First-principles data

We ran HSEsol on a (010)-oriented Hg₃SSe₂ surface (Cc) (6.4 Å thick) (remark: doubtful: it includes the strain energy of another functional's geometry) and found that its specific surface energy is 0.26 J m⁻².
When a (100)-oriented CrP surface (I4₁md) (9.0 Å thick) is calculated with LDA (remark: doubtful: it includes the strain energy of another functional's geometry), the specific surface energy is 3.03 J m⁻².
When the (0001) surface of Fe3Al (P63/mmc) (10.3 Å film) is calculated with PET-OMat-S (machine-learned potential), the specific surface energy is 2.01 J m⁻².
We ran SevenNet-l3i5 (machine-learned potential) on a (100)-oriented InBi₃Te₄ surface (I4/mmm) (12.8 Å thick) and found that its specific surface energy is 0.10 J m⁻².
We ran SCAN+rVV10 on a (112̄0)-oriented NaIrS₂ surface (P3̄m1) (3.6 Å thick) (remark: doubtful: it includes the strain energy of another functional's geometry) and found that its specific surface energy is 1.09 J m⁻².
When the (100) surface of MoPtNi2 (I4/mmm) (5.6 Å film) is calculated with GGA-PBEsol, the specific surface energy is 2.78 J m⁻².
We ran r²SCAN+SOC on a (100)-oriented YZrBi surface (I4/mmm) (6.4 Å thick) (remark: doubtful: it includes the strain energy of another functional's geometry) and found that its specific surface energy is 1.26 J m⁻².
When a (100)-oriented TaFe₂Pt surface (I4̄m2) (7.4 Å thick) is calculated with MACE-MPA-0 (machine-learned potential), the specific surface energy is 2.53 J m⁻².
When a (001)-oriented CaGa₂Sn surface (Pnma) (11.3 Å thick) is calculated with AM05 (remark: doubtful: it includes the strain energy of another functional's geometry), the specific surface energy is 0.57 J m⁻².
We ran GGA-PBEsol on the (010) surface of AuAgSn2 (P21/m) (6.5 Å film) and found that its specific surface energy is 0.74 J m⁻².
When a (001)-oriented Ag₈Al₃ surface (C2/m) (10.1 Å thick) is calculated with GGA-PBEsol, the specific surface energy is 1.30 J m⁻².
We ran HSE on a (100)-oriented BaZnAlSi₂ surface (I4̄m2) (4.4 Å thick) (remark: doubtful: it includes the strain energy of another functional's geometry) and found that its specific surface energy is 0.76 J m⁻².
When a (100)-oriented CaAu₂Zn₅ surface (Immm) (9.5 Å thick) is calculated with HSE (remark: doubtful: it includes the strain energy of another functional's geometry), the specific surface energy is 0.88 J m⁻².
When the (100) surface of Zn2GaNO2 (Cmc21) (9.6 Å film) is calculated with LDA (remark: doubtful: it includes the strain energy of another functional's geometry), the specific surface energy is 0.99 J m⁻².
We ran GGA-PBEsol on a (100)-oriented Fe₂Zr₂CSi₂ surface (C2/m) (11.9 Å thick) and found that its specific surface energy is 3.02 J m⁻².
We ran LDA on a (100)-oriented Zr₄NiCu surface (I422) (13.1 Å thick) (remark: doubtful: it includes the strain energy of another functional's geometry) and found that its specific surface energy is 2.05 J m⁻².
We ran SevenNet-l3i5 (machine-learned potential) on a (010)-oriented La₂AgF₈ surface (C2/m) (11.3 Å thick) and found that its specific surface energy is 0.36 J m⁻².
We ran rev-vdW-DF2 on a (110)-oriented NbRu₃Ge₂ surface (P4/mmm) (4.2 Å thick) (remark: doubtful: it includes the strain energy of another functional's geometry) and found that its specific surface energy is 1.77 J m⁻².
When the (11-20) surface of InGa3N2As2 (R3m) (9.1 Å film) is calculated with GGA-PBEsol, the specific surface energy is -0.02 J m⁻².
When a (010)-oriented CuSn₂As₃ surface (Cc) (6.2 Å thick) is calculated with LDA (remark: doubtful: it includes the strain energy of another functional's geometry), the specific surface energy is 0.73 J m⁻².
We ran TM on a (112̄0)-oriented LaLuO₃ surface (P6₃/mmc) (7.6 Å thick) (remark: doubtful: it includes the strain energy of another functional's geometry) and found that its specific surface energy is 1.21 J m⁻².
When the (001) surface of LaZnAl (C2/m) (10.9 Å film) is calculated with LDA (remark: doubtful: it includes the strain energy of another functional's geometry), the specific surface energy is 0.93 J m⁻².
We ran r²SCAN on a (110)-oriented Sc₃MnNi₂ surface (P4/mmm) (4.4 Å thick) and found that its specific surface energy is 1.29 J m⁻².
When a (101)-oriented Zr₄AuGa surface (P4/mcc) (6.3 Å thick) is calculated with PET-OMat-S (machine-learned potential), the specific surface energy is 1.46 J m⁻².